Cs6K3AlSb4 (P63/mmc), (10-12) surface, ending in half a plane of Cs over Sb, 2 K, Cs, 2 Cs, K, Al, 2 Cs, 2 Sb and 2 Sb / r²SCAN+rVV10 / surface LUMO depth below the bulk conduction band minimum 0.26 eV / mean in-plane tensile surface stress 0.2 N/m